1. Zr2ON2 (P1), N vacancy, site 1a at 0.49 0.8 0.52, in the growth that favours it most: r2SCAN with HSE06 band edges (remark: further charges may be stable) charge-state +3 formation energy (E_F at the VB maximum) -3.44 eV, charge-state +2 formation energy (E_F at the VB maximum) -1.93 eV, charge-state +1 formation energy (E_F at the VB maximum) 0.10 eV
2. Hf0.5Mn0.5B2 (P6/mmm), random solid solution: r2SCAN meta-GGA ΔE_f -0.61 eV/atom
3. arsenopyrite-type RhP2 (P21/c), Se on P's site, site 4e at 0.34 0.62 0.13, in the growth that favours it most: r2SCAN with HSE06 band edges (remark: further charges may be stable) ΔH_f (E_F = E_VBM + E_g/2) 0.46 eV
4. tetragonal CsCd4As3(001) (P4/mmm), terminated by a half layer of Cs over As: r2SCAN+rVV10 surface energy per unit area 0.34 J/m²